Formula	Case	Functional	Remark	C_Q (e²qQ/h) of ⁶⁷Zn [MHz]	Electric field gradient asymmetry parameter
non-crystalline InGaZnO₄	Zn atom (with a share of the trapped electrons; neighbours O at 2.03, 2.04, 2.09 and 2.26 Å; nearest metal In at 2.64 Å; 1.91 Å from the defect) at an O vacancy (charge 0; the missing O was bonded to 1 In, 1 Ga and 2 Zn; nearest metals In at 1.7 Å, Zn at 1.9 Å, Zn at 2.1 Å, Ga at 2.6 Å and In at 3.3 Å)	HSE06 on r²SCAN geometries	such values missed their lab check; a learned potential made the glass	-13.0	0.64